{"formula": "orthorhombic Rh5Ga2Al", "sg": "#55", "xc": "r2SCAN", "orbital-resolved DOS at EF for Rh 4d (eV⁻¹ per Rh atom)": 0.77, "orbital-resolved DOS at EF for Ga 4s (eV⁻¹ per Ga atom)": 0.052, "orbital-resolved DOS at EF for Ga 4p (eV⁻¹ per Ga atom)": 0.086, "orbital-resolved DOS at EF for Al 3p (eV⁻¹ per Al atom)": 0.18}